Calculated properties

compound	space group	case	method	calculated band gap [eV]
As5 B1 Ga2 In2(010) surface	Cm	4.0 Å thick layer	HSEsol	2.1
Hf1 O16 Si4 Ti1 Zr2	P4̄m2	-	hybrid DFT (HSE06)	4.2